Computed values

## CaCdSeS in P3m1
HSE results
computed direct gap Eg^dir: 1.68 eV

## DyInO3 (dysprosium indate) in Pnma
HSE results
remark: 4f levels left out
computed direct gap Eg^dir: 4.25 eV
computed SOC-corrected band gap: 4.24 eV

## In2F3 in P2_1/c
HSE results
computed direct gap Eg^dir: 2.99 eV
computed SOC-corrected band gap: 2.62 eV

## AgZn2InTe4 in I-4
HSE06+D3 results
computed direct gap Eg^dir: 1.46 eV
computed SOC-corrected band gap: 1.18 eV
crystallographic density Dx: 6.02 g/cc
formation energy with respect to competing phases: 6 meV/atom

## Mn3OF5 in Cmmm
HSE results
computed direct gap Eg^dir: 2.35 eV

## BaSrDy4O8 in Pmc21
PBE0 results
remark: 4f levels left out
computed direct gap Eg^dir: 5.67 eV
computed SOC-corrected band gap: 5.66 eV

## Cs3BAsP in Cc
HSE results
computed direct gap Eg^dir: 2.41 eV

## TlLaSe2 in R-3m
HSE results
computed direct gap Eg^dir: 2.72 eV
computed SOC-corrected band gap: 2.17 eV

## Ca2RuH6 in Fm-3m
HSE results
computed direct gap Eg^dir: 3.91 eV

## SnW2O8 in P2/c
HSE results
computed direct gap Eg^dir: 4.43 eV
computed SOC-corrected band gap: 4.34 eV
crystallographic density Dx: 7.53 g/cc
formation energy with respect to competing phases: 81 meV/atom

## NaTeF5 (sodium pentafluorotellurate(IV)) in Pnma
HSE results
computed direct gap Eg^dir: 6.88 eV

## NaSi2N3 in Cmc21
HSE results
computed direct gap Eg^dir: 5.83 eV